| crystal | system | method | remark | result |
|---|---|---|---|---|
| 4-atom Ag cluster adsorbed on Si(111) whose top Si atoms each carry one CH3 | lowest form found, unreacted with the surface | HSE06+D3(BJ)//r2SCAN+rVV10 | the same calculation in r2SCAN+rVV10 missed its lab check | binding energy per atom against isolated adatoms (positive if bound) 1.04 eV; binding energy per atom against free atoms (positive if bound) 1.28 eV; energy to split into adsorbed clusters of 2 and 2 atoms 1.12 eV |
| cluster of 2 Pd atoms on Ta(110) | lowest form found, unreacted with the surface | r2SCAN+rVV10 | this method missed its lab check | binding energy per atom against isolated adatoms (positive if bound) 0.01 eV; energy to detach one atom as an isolated adatom 0.01 eV; binding energy per atom against free atoms (positive if bound) 5.47 eV |